DFT results

Compound, Case, Theory, Remark, Excess-electron orbital RMS radius (optimised anion) [angstrom]
gaseous AlMe2(iPr-amd), "name: (N,N'-diisopropylacetamidinato)dimethylaluminium", ωB97M-V//ωB97X-D3(BJ), the ion is at best metastable, 2.0